- mercurous fluoride (I4/mmm, No. 139), at 8 GPa: PET-OMat-S+D3(BJ) (machine-learned potential) lowest optical phonon frequency at Γ (imaginary shown as negative) 40.88 cm^-1